Computed values

- Ca2Ga3MgZn4 (space group P-4m2, No. 115): DFT-r2SCAN permittivity at 633 nm (ε1) 1.4, permittivity at 633 nm (ε2) 13
- Br3C2Gd4 (space group Pnma, No. 62): DFT-r2SCAN permittivity at 633 nm (ε1) 6.3, permittivity at 633 nm (ε2) 4.1
- BiPd5Sn (space group P4/mmm, No. 123): DFT-r2SCAN permittivity at 633 nm (ε1) -8.8, permittivity at 633 nm (ε2) 20
- TiVMoMn (space group P4mm): DFT-r2SCAN permittivity at 633 nm (ε1) -1.5, permittivity at 633 nm (ε2) 27
- SrPd4CuSb2 (space group R-3m): DFT-r2SCAN permittivity at 633 nm (ε1) 0.87, permittivity at 633 nm (ε2) 15
- ordered MgIn3.75Ga0.25 (space group P4/mmm, No. 123): DFT-r2SCAN permittivity at 633 nm (ε1) -43, permittivity at 633 nm (ε2) 14
- BaZnInBi2 (space group C2/m): r²SCAN+rVV10 permittivity at 633 nm (ε1) 4.8, permittivity at 633 nm (ε2) 19
- Ir4InB4 (space group P42/n): DFT-r2SCAN permittivity at 633 nm (ε1) 8.9, permittivity at 633 nm (ε2) 18